DFT results

Formula  System  Functional  Remark  Result
amorphous ternary oxide containing indium and zinc in a mole ratio of 1 to 1  O atom (bonded to 2 In and 1 Zn at 1.94 to 2.23 Å), pristine, quenched model 7  LAK on r2SCAN geometries  such values missed their lab check; a learned potential made the glass  C_Q(¹⁷O) -4.79 MHz
amorphous ternary oxide containing indium and zinc in a mole ratio of 5 to 1  O atom (bonded to 4 In at 2.13 to 2.33 Å), pristine, quenched model 6  LAK on r2SCAN geometries  such values missed their lab check; a learned potential made the glass  C_Q(¹⁷O) 1.81 MHz
amorphous ternary oxide containing gallium and zinc in a mole ratio of 1 to 5  O atom (bonded to 4 Zn at 1.91 to 2.12 Å), pristine, quenched model 4  r2SCAN with semicore states  such values missed their lab check; a learned potential made the glass; the sign means little, as η is near 1  C_Q(¹⁷O) -1.57 MHz
In-Ga-Zn oxide (amorphous, 3:2:1 metal atomic ratio)  O atom (bonded to 2 In and 1 Ga; 2.82 Å from the defect) at an O vacancy holding one H (charge +1; as H on metal; the missing O was bonded to 2 In and 2 Ga; nearest metals Ga at 1.8 Å, Ga at 2.1 Å, In at 2.5 Å, In at 2.6 Å and In at 3.6 Å)  LAK on r2SCAN geometries  such values missed their lab check; a learned potential made the glass  C_Q(¹⁷O) 5.78 MHz
In-Ga-Zn oxide (amorphous, 1:2:1 metal atomic ratio)  O atom (bonded to 1 In, 1 Ga and 1 Zn; 3.40 Å from the defect) at interstitial H (charge +1; as a hydroxyl; nearest metals Zn at 2.4 Å, Ga at 2.4 Å, In at 2.6 Å, In at 2.6 Å and In at 2.7 Å)  r2SCAN  such values missed their lab check; a learned potential made the glass  C_Q(¹⁷O) 2.88 MHz; η (EFG) 0.26
amorphous ternary oxide containing indium and zinc in a mole ratio of 2 to 1  O atom (bonded to 3 In and 1 Zn; 3.92 Å from the defect) at interstitial H (charge -1; as a hydroxyl; nearest metals In at 2.4 Å, In at 2.7 Å, In at 2.7 Å, In at 3.3 Å and In at 3.4 Å)  HSE06 on r2SCAN geometries  such values missed their lab check; a learned potential made the glass; it may ionize in a larger cell; metals trap two of the electrons, and in HSE06 such forms are almost never as stable as charge +1  C_Q(¹⁷O) -0.96 MHz
In-Ga-Zn oxide (amorphous, 1:1:2 metal atomic ratio)  O atom (of a hydroxyl; neighbours Ga at 2.07 Å (which has 5 O), In at 2.12 Å (4 O); H at 0.979 Å; 0.98 Å from the defect) at interstitial H (charge +1; as a hydroxyl; nearest metals Ga at 2.5 Å, In at 2.6 Å, In at 2.7 Å, Ga at 2.9 Å and Zn at 3.0 Å)  HSE06 on r2SCAN geometries  such values missed their lab check; a learned potential made the glass; the sign means little, as η is near 1  C_Q(¹⁷O) -5.85 MHz; η (EFG) 0.95
amorphous ternary oxide containing gallium and zinc in a mole ratio of 5 to 1  O atom (bonded to 3 Ga at 1.85 to 1.95 Å), pristine, quenched model 5  LAK on r2SCAN geometries  such values missed their lab check; a learned potential made the glass  C_Q(¹⁷O) 6.31 MHz
amorphous ternary oxide containing gallium and zinc in a mole ratio of 2 to 1  O atom (bonded to 2 Ga and 1 Zn; 3.90 Å from the defect) at an O vacancy (charge +2; the missing O was bonded to 3 Ga; nearest metals Ga at 2.0 Å, Ga at 2.5 Å, Ga at 3.1 Å, Ga at 3.5 Å and Ga at 3.5 Å)  LAK on r2SCAN geometries  such values missed their lab check; a learned potential made the glass  C_Q(¹⁷O) 4.77 MHz
a-Ga₂O₃  O atom (bonded to 3 Ga; 3.28 Å from the defect) at interstitial H (charge -1; as a hydroxyl; nearest metals Ga at 2.5 Å, Ga at 2.6 Å, Ga at 3.1 Å, Ga at 3.1 Å and Ga at 3.2 Å)  HSE06 on r2SCAN geometries  such values missed their lab check; a learned potential made the glass; metals trap two of the electrons; includes a lasting rearrangement of the glass  C_Q(¹⁷O) 6.45 MHz
amorphous In-Ga-Zn oxide (In:Ga:Zn = 2:1:2)  O atom (bonded to 2 In and 2 Ga; 3.86 Å from the defect) at interstitial H (charge +1; as a hydroxyl; nearest metals Ga at 2.4 Å, Zn at 2.4 Å, Ga at 2.9 Å, Zn at 3.0 Å and In at 3.3 Å)  LAK on r2SCAN geometries  such values missed their lab check; a learned potential made the glass  C_Q(¹⁷O) 1.75 MHz
amorphous ternary oxide containing indium and gallium in a mole ratio of 1 to 1  O atom (bonded to 3 In and 1 Ga; to 2 In and 1 Ga without the defect; 3.33 Å from the defect) at an O vacancy holding one H (charge -1; as H on metal; the missing O was bonded to 2 In and 1 Ga; nearest metals Ga at 1.5 Å, In at 1.8 Å, In at 2.3 Å, Ga at 3.0 Å and Ga at 3.3 Å)  HSE06 on r2SCAN geometries  such values missed their lab check; a learned potential made the glass; it may ionize in a larger cell; metals trap two of the electrons, and in HSE06 such forms are almost never as stable as charge +1  C_Q(¹⁷O) 4.07 MHz
amorphous In-Ga oxide (In:Ga = 1:2)  O atom (bonded to 1 In and 2 Ga; 2.96 Å from the defect) at an O vacancy holding one H (charge +1; as H on metal; the missing O was bonded to 1 In and 3 Ga; nearest metals Ga at 1.9 Å, Ga at 1.9 Å, Ga at 2.2 Å, In at 2.3 Å and Ga at 3.4 Å)  LAK on r2SCAN geometries  such values missed their lab check; a learned potential made the glass; the sign means little, as η is near 1  C_Q(¹⁷O) 4.32 MHz
amorphous In-Ga-Zn oxide (In:Ga:Zn = 1:4:1)  O atom (bonded to 2 In, 1 Ga and 1 Zn; 3.09 Å from the defect) at an O vacancy (charge 0; the missing O was bonded to 1 In, 2 Ga and 1 Zn; nearest metals Ga at 1.5 Å, Zn at 1.8 Å, In at 2.3 Å, Ga at 2.8 Å and Zn at 3.1 Å)  LAK on r2SCAN geometries  such values missed their lab check; a learned potential made the glass  C_Q(¹⁷O) 0.98 MHz
non-crystalline InGaZnO₄ formed by cooling at 270 kelvin per picosecond  O atom (bonded to 1 Ga and 2 Zn; 3.95 Å from the defect) at interstitial H (charge +1; as a hydroxyl; nearest metals Zn at 2.3 Å, Zn at 2.5 Å, Ga at 2.7 Å, Ga at 3.0 Å and In at 3.0 Å)  LAK on r2SCAN geometries  such values missed their lab check; a learned potential made the glass  C_Q(¹⁷O) 3.65 MHz
amorphous In-Ga-Zn oxide (In:Ga:Zn = 1:3:6)  O atom (bonded to 2 In and 2 Zn at 1.99 to 2.16 Å), defect-free, quenched sample 8  LAK on r2SCAN geometries  such values missed their lab check; a learned potential made the glass  C_Q(¹⁷O) -1.75 MHz
amorphous In-Ga-Zn oxide (In:Ga:Zn = 5:1:6)  O atom (bonded to 1 In, 1 Ga and 2 Zn; 3.75 Å from the defect) at interstitial H (charge -1; as a hydroxyl; nearest metals Zn at 2.3 Å, Zn at 2.4 Å, Zn at 2.5 Å, In at 2.5 Å and Zn at 2.8 Å)  LAK on r2SCAN geometries  such values missed their lab check; a learned potential made the glass; it may ionize in a larger cell; metals trap two of the electrons, and in HSE06 such forms are almost never as stable as charge +1  C_Q(¹⁷O) -1.55 MHz
amorphous ternary oxide containing indium and gallium in a mole ratio of 1 to 5  O atom (bonded to 1 In and 2 Ga at 1.84 to 2.07 Å), pristine, quenched model 4  r2SCAN with semicore states  such values missed their lab check; a learned potential made the glass  C_Q(¹⁷O) 4.63 MHz
amorphous Ga-Zn oxide (Ga:Zn = 1:2)  O atom (bonded to 4 Zn; 3.83 Å from the defect) at an O vacancy with one H 3.8 Å away (charge -1; as H on metal; the missing O was bonded to 2 Ga and 1 Zn; the metals nearest to the vacant site are Zn at 1.7 Å, Ga at 1.8 Å, Zn at 2.1 Å, Zn at 2.4 Å and Zn at 2.8 Å)  HSE06 on r2SCAN geometries  such values missed their lab check; a learned potential made the glass; metals trap two of the electrons, and in HSE06 such forms are almost never as stable as charge +1  C_Q(¹⁷O) 2.56 MHz
In-Ga-Zn oxide (amorphous, 5:1:3 metal atomic ratio)  O atom (bonded to 3 In; 3.54 Å from the defect) at interstitial H (charge -1; as a hydroxyl; nearest metals Zn at 2.6 Å, In at 2.6 Å, Ga at 2.6 Å, Zn at 2.6 Å and Ga at 2.7 Å)  HSE06 on r2SCAN geometries  such values missed their lab check; a learned potential made the glass; it may ionize in a larger cell; metals trap two of the electrons, and in HSE06 such forms are almost never as stable as charge +1; includes a lasting rearrangement of the glass  C_Q(¹⁷O) 4.92 MHz
In-Ga-Zn oxide (amorphous, 10:1:1 metal atomic ratio)  O atom (bonded to 4 In; 3.37 Å from the defect) at an O vacancy (charge 0; the missing O was bonded to 4 In; nearest metals In at 1.4 Å, In at 2.1 Å, In at 2.2 Å, In at 2.5 Å and In at 3.8 Å)  LAK on r2SCAN geometries  such values missed their lab check; a learned potential made the glass; it may ionize in a larger cell  C_Q(¹⁷O) 2.10 MHz
amorphous In-Ga-Zn oxide (In:Ga:Zn = 2:3:1)  O atom (bonded to 1 In, 2 Ga and 1 Zn at 1.86 to 2.33 Å), defect-free, quenched sample 7  r2SCAN with semicore states  such values missed their lab check; a learned potential made the glass  C_Q(¹⁷O) -3.03 MHz
In-Ga-Zn oxide (amorphous, 3:1:1 metal atomic ratio)  O atom (bonded to 1 In, 2 Ga and 1 Zn; 3.68 Å from the defect) at an O vacancy with one H 3.6 Å away (charge -1; as H on metal; the missing O was bonded to 2 In and 1 Zn; the metals nearest to the vacant site are In at 1.6 Å, In at 2.1 Å, In at 2.2 Å, Zn at 2.6 Å and Zn at 3.1 Å)  HSE06 on r2SCAN geometries  such values missed their lab check; a learned potential made the glass; it may ionize in a larger cell; metals trap two of the electrons, and in HSE06 such forms are almost never as stable as charge +1  C_Q(¹⁷O) -2.52 MHz
In-Ga-Zn oxide (amorphous, 1:1:4 metal atomic ratio)  O atom (bonded to 4 Zn; 3.85 Å from the defect) at interstitial H (charge -1; as a hydroxyl; nearest metals Zn at 2.3 Å, Zn at 2.5 Å, Zn at 2.5 Å, Zn at 2.6 Å and Zn at 2.9 Å)  LAK on r2SCAN geometries  such values missed their lab check; a learned potential made the glass; metals trap two of the electrons, and in HSE06 such forms are almost never as stable as charge +1; includes a lasting rearrangement of the glass  C_Q(¹⁷O) 2.72 MHz
amorphous ternary oxide containing indium and zinc in a mole ratio of 1 to 2  O atom (bonded to 1 In and 3 Zn at 1.90 to 2.32 Å), pristine, quenched model 7  r2SCAN with semicore states  such values missed their lab check; a learned potential made the glass  C_Q(¹⁷O) 3.08 MHz
In-Ga-Zn oxide (amorphous, 2:1:3 metal atomic ratio)  O atom (bonded to 2 In and 2 Zn; 2.62 Å from the defect) at interstitial H (charge +1; as a hydroxyl; nearest metals In at 2.6 Å, Ga at 2.6 Å, In at 2.7 Å, In at 3.1 Å and In at 3.2 Å)  r2SCAN  such values missed their lab check; a learned potential made the glass; includes a lasting rearrangement of the glass  C_Q(¹⁷O) 2.87 MHz; η (EFG) 0.31
In-Ga-Zn oxide (amorphous, 1:3:2 metal atomic ratio)  O atom (bonded to 1 In, 1 Ga and 1 Zn at 1.83 to 2.14 Å), pristine, quenched model 6  r2SCAN with semicore states  such values missed their lab check; a learned potential made the glass  C_Q(¹⁷O) 4.91 MHz
amorphous ternary oxide containing indium and gallium in a mole ratio of 3 to 1  O atom (bonded to 3 In at 2.01 to 2.20 Å), pristine, quenched model 5  r2SCAN with semicore states  such values missed their lab check; a learned potential made the glass  C_Q(¹⁷O) 4.70 MHz
amorphous ternary oxide containing indium and gallium in a mole ratio of 2 to 1  O atom (bonded to 3 Ga; 3.96 Å from the defect) at interstitial H (charge -1; as H on metal; nearest metals Ga at 1.6 Å, In at 2.5 Å, In at 2.8 Å, In at 3.0 Å and Ga at 3.2 Å)  LAK on r2SCAN geometries  such values missed their lab check; a learned potential made the glass; usually not the lowest form at this charge  C_Q(¹⁷O) 5.01 MHz
amorphous ternary oxide containing gallium and zinc in a mole ratio of 1 to 1  O atom (bonded to 1 Ga and 2 Zn at 1.80 to 1.91 Å), pristine, quenched model 8  LAK on r2SCAN geometries  such values missed their lab check; a learned potential made the glass  C_Q(¹⁷O) 4.59 MHz
amorphous In-Ga-Zn oxide (In:Ga:Zn = 4:1:1)  O atom (bonded to 3 In at 2.06 to 2.14 Å), defect-free, quenched sample 6  LAK on r2SCAN geometries  such values missed their lab check; a learned potential made the glass  C_Q(¹⁷O) 3.78 MHz